Simulation summary

HSE06 predicts that C incorporated on the Si sublattice in beta-silicon nitride [P6_3/m, no. 176] (charge -1, spin 1/2, about C1 symmetry, nucleus: N with 1 C at 1.44 Å and 2 Si at 1.75 to 1.76 Å, 1.44 Å from the atom with the most spin) (remark: this charge is never the stable one) has a nitrogen-14 hyperfine interaction tensor eigenvalue closest to zero of 1.35 MHz, a nitrogen-14 hyperfine interaction tensor eigenvalue with the middle absolute value of -6.81 MHz, a ¹⁴N HFC tensor principal value of greatest magnitude of -7.13 MHz and a core polarisation term of the ¹⁴N isotropic HFCC of -1.54 MHz.

HSE06 gives Si incorporated on the N sublattice in AlN (aluminum nitride) (charge +2, spin 3/2, about C3v symmetry, nucleus: N with 4 Al at 1.86 to 1.91 Å, 2.94 Å from the atom with the most spin, mean of 3 alike) a nitrogen-14 hyperfine interaction tensor eigenvalue closest to zero of 3.99 MHz, a nitrogen-14 hyperfine interaction tensor eigenvalue with the middle absolute value of 4.00 MHz, a ¹⁴N HFC tensor principal value of greatest magnitude of 9.52 MHz and a core polarisation term of the ¹⁴N isotropic HFCC of -1.70 MHz.